DFT results

O-enriched TiN(001)/monoclinic HfO₂(010)/TiN(001) heterostructure (O excess of 3.7 nm⁻²), N atom (bonded to 5 Ti at 2.08 to 2.19 Å; 2.9 Å from the defect's centre; in the electrode's outer plane) at F on N's site (in the electrode's outer plane) in a stack; LAK ΔSCF on r²SCAN geometries (remark: atoms' shifts narrowly missed their lab check; one small model of the interface); N 1s BE (vs. E_F, calibrated to one measured line): 396.34 eV; ΔBE of N 1s (reference: mean line inside the electrode, defect absent): -0.76 eV
amorphous Al2O3 with 7.2 OH per nm², reaction O-H* + Si3H8 → O-SiH(SiH3)2* + H2, 1.11 nm² cell; optB88-vdW//r²SCAN+rVV10 (remark: r2SCAN+rVV10 missed its lab check on barriers; a higher saddle may lie on the way; one patch of a glass that a learned potential made; other bonds change too; the slab has a lower form); transition-state energy relative to the separated reactants: 0.12 eV
dipolar dissociation (DD) channel e⁻ + BeCl₂ → Cl⁻ + [BeCl]⁺ + e⁻ (gas phase); ωB97M-V//ωB97X-D3(BJ) (remark: not checked against measurements); thermochemical threshold at 0 K: 10.58 eV
beta-Ga2O3 in C2/m, F on O's site next to a vacancy of Ga, charge +1, spin 3/2, on the Ga site with 4 O at a mean 1.84 Å and the O site with 3 Ga at a mean 1.91 Å, about Cs symmetry, nucleus: Ga with 6 O at 1.91 to 2.12 Å, 4.51 Å from the atom with the most spin; DD-PBE0 on HSE06 geometries (remark: the ground state is unsure); ⁶⁹Ga quadrupole coupling constant: 12.5 MHz; Voronoi spin population of the atom: -0.006 electrons
gas-phase PF₃⁺ formation via e⁻ + RhH(PF₃)₂ → RhH(PF₃) + PF₃⁺ + 2e⁻; B2GP-PLYP-D3(BJ)//ωB97X-D3(BJ) (remark: not checked against measurements); thermochemical threshold at 0 K: 12.87 eV
amorphous oxide of In and Ga in the atomic ratio 2:1, O atom (bonded to 2 In and 1 Ga at 1.81 to 2.14 Å), defect-free, melt-quenched sample 2; HSE06 on r²SCAN geometries (remark: such values missed their lab check; a learned potential made the glass); C_Q(¹⁷O): 6.08 MHz
gaseous VBr2; PBE0-D3(BJ); molecular dipole moment: 0.00 D; HOMO energy, E_HOMO: -7.47 eV; computed H-L gap: 4.24 eV; zero-point vibrational energy: 4.0 kJ/mol; standard entropy S° at 298 K: 313 J/(mol K); harmonic wavenumber of the strongest infrared band: 398 cm⁻¹
H transfer from HCOOH* to hfac* to form Hhfac* and HCOO* on the Ru(0001) surface, Hhfac: hexafluoroacetylacetone (enol), hfac: hexafluoroacetylacetonate; RPBE//rev-vdW-DF2 (remark: a lower minimum lies just before the saddle); transition-state energy relative to the separately adsorbed reactants: 0.23 eV
amorphous SiO2 with 4.1 OH per nm², C atom (in a molecule with no bond to the surface; bonded to 3 H and Si; one of 3 alike) of intact adsorbed SiMe3(OMe), coverage 0.69 per nm²; r²SCAN ΔSCF on r²SCAN+rVV10 geometries (remark: its lab check passed, but had no case like this; one small patch, and a learned potential made the glass; the surface is metastable, as it has a lower form); C 1s XPS binding energy referred to the vacuum level of the surface before adsorption and calibrated to a single measured peak: 289.41 eV
reaction C2H2* → 2 CH* on Ni/Si-terminated NiSi(010) (axes b < a < c); RPBE//rev-vdW-DF2 (remark: the barrier may be too low, as DFT didn't follow the whole path); E_TS − E_IS, with the adsorbed reactant as initial state: 1.19 eV; transition-state energy referenced to the vapour-phase reactant: -0.95 eV
gas-phase dissociative attachment (e + BCl₂(OH) → OH + BCl₂⁻); PBE0-D3(BJ)//ωB97X-D3(BJ) (remark: not checked against measurements); thermochemical threshold at 0 K: 4.96 eV
gaseous tert-butylamine (tBuNH2), N atom (bonded to 2 H and C), isolated gas-phase molecule; HSE06 ΔSCF on r²SCAN+rVV10 geometries; N 1s core-electron binding energy (CEBE) relative to vacuum after calibration to a single measured line: 404.54 eV; N 1s binding energy shift relative to N bonded to 3 H in gas-phase NH₃: -0.98 eV